Calculated properties

Experiment gives BeTe (F-43m) a band gap of 2.8 eV. HSE06 hybrid DFT gives wurtzite beryllium telluride (P6_3mc, #186) a calculated band-gap energy of 2.89 eV.
r²SCAN+rVV10 predicts that Y3Ag3Sb4 (I-43d) has a net spin moment of 0.00 μB/atom.
HSE06 hybrid DFT predicts that Ba2 Ga1 N4 Nb1 (C2/c, #15) has an E_form of -0.76 eV per atom.
r2SCAN meta-GGA gives K8 Mo7 O24 Ta1 (Pm-3m, #221) a B_0 of 208 GPa.